formula; symmetry; functional; nearest neighbours (Er–N) [Å]; nearest neighbours (Sm–N) [Å]; nearest neighbours (Er–Cl) [Å]; nearest neighbours (Sm–Cl) [Å]
SmErNCl3; C2/m; r²SCAN+rVV10; 2.20; 2.33; 2.72; 2.81